First-principles data

[hybrid DFT (HSE06)] Mg₂BiI [P-3m1]: calculated E_g^dir = 1.38 eV
[hybrid DFT (HSE06)] ordered K₀.₅Na₀.₅BO₂ [C2] (remark: without LO-TO splitting): top zone-centre optical mode = 1579 cm⁻¹